Calculations on normal spinel magnesium orthostannate with HSE06 with spin-orbit coupling where it matters, over all directions yield an average electron effective mass of 0.33 m₀.
Calculations on cubic CsNbN$_{2}$ (Fd-3m) with r2SCAN, without spin-orbit coupling, over all directions yield an average electron effective mass of 0.43 m₀.
Calculations on monoclinic ordered BeSnAs$_{1.5}$P$_{0.5}$ (C2) with r2SCAN+rVV10, without spin-orbit coupling, over all directions yield an average electron effective mass of 0.33 m₀.
Calculations on h-yttrium indium oxide with HSE06 with spin-orbit coupling where it matters, over all directions yield an average electron effective mass of 0.41 m₀.
With r2SCAN, without spin-orbit coupling, over all directions, we obtain for monoclinic Ca$_{2}$Ni$_{3}$O$_{8}$ (C2/m) an average electron effective mass of 2.11 m₀.
With r2SCAN, without spin-orbit coupling, over all directions, we obtain for chalcopyrite copper aluminum disulfide (I-42d) an average electron effective mass of 0.40 m₀. In experiments on it, the electron mass is 0.12 m_e (single crystal, exciton reflectivity analysis).
With r2SCAN, without spin-orbit coupling, over all directions, we obtain for clinopyroxene magnesium metagermanate an average electron effective mass of 0.39 m₀.
Calculations on cubic Sr$_{3}$CdO$_{4}$ (Pm-3m) with HSE06 with spin-orbit coupling where it matters, over all directions yield an average electron effective mass of 0.24 m₀.